Computed values

Crystal; System; Functional; Remark; Fermi level above the amorphous ZrO2 VBM at which charge states 0 and -1 have equal formation energy [eV]
V_O with added H near the a-ZrO2/a-Al2O3 interface; 0.1 Å into the amorphous Al2O3 from interface 1; r2SCAN; "one site in one model; the glass itself may hold the carrier; includes a wider rearrangement of the stack; the same calculation in HSE06 missed its lab check"; 3.88